First-principles data

Task: estimate the MACE-MPA-0+D3(BJ) (machine-learned potential) result for KLaHf₂O₆ (space group P4/mmm, #123).
Answer: bulk modulus 178 GPa

Task: estimate the DFT-PBE result for BiSbSeTe₂ (space group Imm2, #44) (+2.25% uniaxial strain along [100], other dimensions held).
Answer: average DOS within approximately ±0.2 eV of the Fermi level 0.649 states/eV per atom, E_strained − E_unstrained 2.639 meV atom⁻¹ and uniaxial tensile stress (negative in compression) 1.280 GPa